initially bare InP(110), after adsorbing 0.7 HBr per nm², 1.47 nm² cell / r2SCAN+rVV10 (remark: from a provisional projection) / pre-modification mean ICOHP of the back bonds to P that survive, at surface In that becomes bonded to 1 added Br: -4.89 eV / mean ICOHP per intact In–P back bond in the modified surface, surface In carrying 1 added Br: -4.30 eV